r²SCAN gives Sn(B) in NbB2 (space group P6/mmm) a Bader charge of Sn of -0.28 e, a magnetic moment of Sn of 0 μB, a relaxation volume of 20.4 Å³, a shortest Sn-B distance of 2.09 Å and a shortest Sn-Nb distance of 2.65 Å.
r2SCAN on r2SCAN+rVV10 geometries predicts that a surface Sn atom (bonded to 5 O, and to O of the adsorbate; 1.5 Å below the adsorbate-free surface's top heavy atom; one of 2 alike) beside reacted hexafluoroacetylacetone (enol) (split into C5HF6O2 (on Sn) and H (on O)) on pristine (110) facet of rutile-type SnO2 (coverage 0.78 per nm²) (remark: other products may be lower) has a Bader charge of Sn (ground state) of 2.58 e and a Bader charge of Sn (with the core hole, counting its charge) of 2.89 e.
r2SCAN on r2SCAN+rVV10 geometries gives a Sn atom (in C6H18N3Sn; bonded to 3 N, and to O of the surface) of the adsorbed product of the step O-H* + Sn(NMe2)4 → O-Sn(NMe2)3* + HNMe2 on am-SiO2 with a surface OH concentration of 4.1 per nm² (coverage 0.69 per nm²) (remark: one small patch, and a learned potential made the glass; the surface is metastable, as it has a lower form; the product may have lower forms) a Bader charge of Sn (ground state) of 2.16 e, a Bader charge of Sn (with the core hole, counting its charge) of 2.37 e and an adsorbate's gain of Bader electrons with the core hole (which overstates the charge transfer) of 0.16.